Calculated properties

Formula, Symmetry, Case, Method, Result, lab value
KGeH3 (potassium germyl), R3m, -, r2SCAN+rVV10, D_calc 2.11 g/cm^3; energy above the convex hull of competing phases 35 meV atom⁻¹; atomization energy per atom 2.56 eV/atom, -
Be2RaCl6, P1, -, r2SCAN+rVV10, D_calc 3.66 g/cm^3; energy above the convex hull of competing phases 10 meV atom⁻¹; atomization energy per atom 4.05 eV/atom, -
chalcopyrite CuBSe2, -, -, r2SCAN+rVV10, D_calc 5.77 g/cm^3; energy above the convex hull of competing phases 33 meV atom⁻¹; atomization energy per atom 4.15 eV/atom, -
Ba2BiTaO6, R-3, -, r2SCAN meta-GGA, D_calc 8.01 g/cm^3; energy above the convex hull of competing phases 10 meV atom⁻¹; atomization energy per atom 5.91 eV/atom, -
Al4Zr5, P6_3/mcm, -, r2SCAN meta-GGA, D_calc 5.24 g/cm^3; energy above the convex hull of competing phases 64 meV atom⁻¹; atomization energy per atom 5.21 eV/atom; Fermi-level density of states 0.68 per eV per atom, -
InMg2Te2I3, P3m1, -, r2SCAN+rVV10, D_calc 4.82 g/cm^3; energy above the convex hull of competing phases 16 meV atom⁻¹; atomization energy per atom 2.89 eV/atom, -
LuNa3Sb2F12, P3, -, r2SCAN meta-GGA, D_calc 5.14 g/cm^3; energy above the convex hull of competing phases 42 meV atom⁻¹; atomization energy per atom 4.36 eV/atom, -
PtAc2BaO5, P4/mbm, -, r2SCAN meta-GGA, D_calc 9.45 g/cm^3; energy above the convex hull of competing phases -27 meV atom⁻¹; atomization energy per atom 6.06 eV/atom, -
Ag3Pt2, P6_3/mmc, -, r2SCAN+rVV10, D_calc 14.85 g/cm^3; energy above the convex hull of competing phases 50 meV atom⁻¹; atomization energy per atom 4.37 eV/atom; Fermi-level density of states 0.46 per eV per atom, -
Ti2Hf4C, P-3m1, -, r2SCAN meta-GGA, D_calc 10.65 g/cm^3; atomization energy per atom 6.35 eV/atom; Fermi-level density of states 0.593 per eV per atom, -
GeP (germanium phosphide), P4/mmm, -, r2SCAN meta-GGA, D_calc 4.80 g/cm^3; atomization energy per atom 3.50 eV/atom; Fermi-level density of states 0.366 per eV per atom, "GeP (tetragonal high-pressure phase (distorted NaCl), quenched, I4mm): density = 4.9 g/cm³ (X-ray density)"
Sn2SrAs2, R-3m, -, r2SCAN meta-GGA, D_calc 5.63 g/cm^3; energy above the convex hull of competing phases -20 meV atom⁻¹; atomization energy per atom 3.44 eV/atom; Fermi-level density of states 0.01 per eV per atom, -
AcAgSb2, I4/mmm, -, DFT (PBEsol), D_calc 8.78 g/cm^3; Fermi-level density of states 0.27 per eV per atom, -
CaLiSb2, P4/nmm, -, r2SCAN+rVV10, D_calc 4.76 g/cm^3; energy above the convex hull of competing phases 126 meV atom⁻¹; atomization energy per atom 3.06 eV/atom; Fermi-level density of states 0.54 per eV per atom, -
α-NaVO3, C2/c, -, r2SCAN meta-GGA, D_calc 2.92 g/cm^3; energy above the convex hull of competing phases -45 meV atom⁻¹; atomization energy per atom 5.36 eV/atom, "density = 2.91 g/cm³ (α, monoclinic, single crystal, directly measured)"
LiBiOS, P4/nmm, -, r2SCAN+D4, D_calc 6.07 g/cm^3, -
Sr3P4, Fdd2, -, r2SCAN+rVV10, D_calc 3.56 g/cm^3; energy above the convex hull of competing phases -21 meV atom⁻¹; atomization energy per atom 4.02 eV/atom, -
TaCo2CsSe6, P-31m, -, r2SCAN meta-GGA, D_calc 5.37 g/cm^3; energy above the convex hull of competing phases 46 meV atom⁻¹; atomization energy per atom 4.04 eV/atom, -
Au2Rb, Pmma, -, r2SCAN+rVV10, D_calc 9.79 g/cm^3; atomization energy per atom 3.00 eV/atom; Fermi-level density of states 0.29 per eV per atom, -
BaCs2H4, P4_2/ncm, -, r2SCAN+rVV10, D_calc 3.31 g/cm^3; energy above the convex hull of competing phases 80 meV atom⁻¹; atomization energy per atom 2.25 eV/atom, -
Y3Se2I2, R-3m, -, r2SCAN+rVV10, D_calc 5.56 g/cm^3; energy above the convex hull of competing phases 26 meV atom⁻¹; atomization energy per atom 4.86 eV/atom; Fermi-level density of states 0.58 per eV per atom, -
Nb4ErC5, I4/m, -, r2SCAN meta-GGA, D_calc 8.39 g/cm^3; energy above the convex hull of competing phases 29 meV atom⁻¹; Fermi-level density of states 0.30 per eV per atom, -
PbI2 (lead iodide), Fm-3m, -, r2SCAN+rVV10, D_calc 6.31 g/cm^3; energy above the convex hull of competing phases 113 meV atom⁻¹; atomization energy per atom 2.62 eV/atom, "PbI2 (P-3m1): density = 6.2 g/cm³ (300 K), cohesive energy = 139.7 kcal/mol"
KLi3F4, P4mm, no spin, r2SCAN+U, D_calc 2.23 g/cm^3, -
TaTiScO6, C2/m, -, DFT (PBEsol), D_calc 6.05 g/cm^3, -
Cu2YLi2As2, R-3m, -, DFT (PBEsol), D_calc 5.87 g/cm^3; Fermi-level density of states 0.17 per eV per atom, -
Li3Pd2Cu, P-3m1, -, r2SCAN meta-GGA, D_calc 6.08 g/cm^3; atomization energy per atom 3.05 eV/atom; Fermi-level density of states 0.304 per eV per atom, -
ZnNi(CN)4, Cccm, -, r2SCAN meta-GGA, D_calc 2.17 g/cm^3; energy above the convex hull of competing phases 260 meV atom⁻¹; atomization energy per atom 5.39 eV/atom, -
alpha-CsReO4, I41/amd, -, r2SCAN meta-GGA, D_calc 4.94 g/cm^3; energy above the convex hull of competing phases 10 meV atom⁻¹; atomization energy per atom 5.31 eV/atom, "CsReO4 (orthorhombic H0_4, Pnma): density = 4.99 g/cm³"
Cs4SnSiP4, I222, -, r2SCAN+rVV10, D_calc 3.87 g/cm^3; energy above the convex hull of competing phases 17 meV atom⁻¹; atomization energy per atom 3.13 eV/atom, -
InSiHS, P-3m1, -, r2SCAN+rVV10, D_calc 3.42 g/cm^3; energy above the convex hull of competing phases 36 meV atom⁻¹; atomization energy per atom 3.54 eV/atom, -
RbIClF, Cm, -, r2SCAN+rVV10, D_calc 3.52 g/cm^3; energy above the convex hull of competing phases 53 meV atom⁻¹; atomization energy per atom 2.76 eV/atom, -